r2SCAN gives CeAu2Al2 (P4/nmm) an average net Bader charge per Ce atom of 1.58 e, an average net Bader charge per Au atom of -2.42 e and an average net Bader charge per Al atom of 1.63 e.
r2SCAN+rVV10 predicts that K5NaO2Se (P4/mmm) has an average net Bader charge per K atom of 0.77 e, an average net Bader charge per Na atom of 0.79 e, an average net Bader charge per O atom of -1.55 e and an average net Bader charge per Se atom of -1.52 e.
r2SCAN gives Ti2Mn3Ga (P63/mmc) a Ti 3d PDOS per atom integrated over occupied states of 2.9, a mean energy of the filled titanium 3d states measured from the Fermi level of -1.33 eV, a Mn 3d PDOS per atom integrated over occupied states of 5.7, a mean energy of the filled manganese 3d states measured from the Fermi level of -2.76 eV, a Ga 4s PDOS per atom integrated over occupied states of 1.3 and a mean energy of the filled gallium 4s states measured from the Fermi level of -7.29 eV.
r2SCAN gives HoPd3S4 (Pm-3n) a bare Drude plasma energy of 2.54 eV, a lowest volume plasmon energy E_p of 19.71 eV, a solar absorptance α_s (opaque) of 62 %, a luminous transmittance of a 10 nm thick film of 34 % and an average interband contribution to Im(ε) in the 800–2500 nm range of 7.4.
r2SCAN predicts that NbW2Mo (F-43m) has a Fermi-level density of states of 0.45 per eV per atom.
r2SCAN gives Ba2Au4ZnGe3 (P-4m2) an absorption cross section per unit volume of a small sphere in water from 400 to 700 nm of 19 μm²/μm³ and an absorption cross section per unit volume of a small sphere in water from 700 to 1350 nm of 6.6 μm²/μm³.
r2SCAN+rVV10 predicts that MgZrBi2 (P4/mmm) has a calculated electronic band gap of 0.00 eV.
r2SCAN predicts that LaCuZn (C2/m) has an imaginary part of the interband dielectric function at 3 eV of 9.2 and an imaginary part of the interband dielectric function at 5 eV of 6.4.
r2SCAN+rVV10 gives K6MoBr12 (R-3) a mean atoms-in-molecules (AIM) basin volume for K of 22.3 Å3, a mean atoms-in-molecules (AIM) basin volume for Mo of 12.6 Å3 and a mean atoms-in-molecules (AIM) basin volume for Br of 42.1 Å3.
r2SCAN predicts that Nb3Ga2 (P4/mbm) has an imaginary part of the interband dielectric function at 0.5 eV of 48, an imaginary part of the interband dielectric function at 0.75 eV of 39, an imaginary part of the interband dielectric function at 1 eV of 31, an imaginary part of the interband dielectric function at 1.25 eV of 29, an imaginary part of the interband dielectric function at 1.5 eV of 25 and an imaginary part of the interband dielectric function at 2 eV of 20.
r2SCAN gives Ta2Nb4W (P-1) a reflectivity at 450 nm of 53 %, a reflectivity at 550 nm of 52 %, a reflectivity at 633 nm of 54 % and a reflectivity at 650 nm of 54 %.
r2SCAN+U predicts that Co8O2(TeO6)(AsO4)2 (P21/c) has an electric field gradient V_zz at As of 5.15 ×10²¹ V/m², an EFG asymmetry parameter η at the As site of 0.37, an abs(C_Q) for As of 38.8 MHz, a highest pure quadrupole resonance frequency of arsenic of 19.8 MHz, an electric field gradient V_zz at Te of -2.32 ×10²¹ V/m² and an EFG asymmetry parameter η at the Te site of 0.41.
r2SCAN predicts that Ca3ZnIn3Ge2 (P-62m) has a ΔH_f of -0.56 eV per atom.
r2SCAN shifted to the HSE06 gap gives HgAlF5 (Immm) a direct absorption onset at α = 1 μm⁻¹ of 5.58 eV, a calculated onset–gap separation (E_onset − E_gap) of 0.67 eV, a direct absorption onset at α = 10 μm⁻¹ of 6.48 eV, an absorption coefficient at 589 nm from direct transitions of 0.00 per μm and a η_max of an ideal 0.5 μm thick solar cell (direct transitions only) of 0.0 %.
r2SCAN+U predicts that Ba2CuPtO6 (P-3m1) has a reflectivity at 450 nm of 20 %, a reflectivity at 550 nm of 23 %, a reflectivity at 633 nm of 19 % and a reflectivity at 650 nm of 18 %.
r2SCAN gives SrMg11Au (C2/m) a bare Drude plasma energy of 4.85 eV, a minimum principal-axis bare plasma energy ħω_p,min of 4.63 eV, a lowest volume plasmon energy E_p of 10.39 eV, a −ε_1/ε_2 at 633 nm of 1.4, a solar absorptance α_s (opaque) of 19 % and a luminous transmittance of a 10 nm thick film of 25 %.
r2SCAN+rVV10 predicts that Cs2AgYBr6 (Fm-3m) has a VB1–VB2 splitting of 0.00 eV.
r2SCAN predicts that Ta4VMo3 (Pmmm) has a distance between the nearest tantalum and molybdenum atoms of 2.75 angstrom and a distance between the nearest tantalum and vanadium atoms of 2.78 angstrom.
r2SCAN+U gives Mn5Ti3O16 (Cm) an average electron effective mass of 3.00 m₀.
r2SCAN predicts that UNi2Sn (Fm-3m) has a magnitude of m_s(U) with SOC of 1.71 μ_B.
r2SCAN+rVV10 predicts that BaSrMgSbAs (Cmc21) has an abs(C_Q) for Sr of 33.1 MHz, a highest pure quadrupole resonance frequency of strontium of 5.41 MHz, an electric field gradient V_zz at Mg of -0.93 ×10²¹ V/m², an EFG asymmetry parameter η at the Mg site of 0.76, an abs(C_Q) for Mg of 4.49 MHz and a highest pure quadrupole resonance frequency of magnesium of 1.23 MHz.
r2SCAN+U predicts that K2NaNpF6 (P21/c) has a magnetization M of 0.40 μB per atom.
r2SCAN gives SrIrSn2 (Cmcm) a CIELAB lightness of 72, an a* of 0.00, a CIE 1976 b* coordinate of 2 and a CIELAB chroma C* of 2.
r2SCAN predicts that Ca2PdZn3Ge4 (P-4m2) has a distance between the nearest zinc and germanium atoms of 2.43 angstrom, a distance between the nearest palladium and germanium atoms of 2.54 angstrom and a distance between the nearest calcium and germanium atoms of 3.20 angstrom.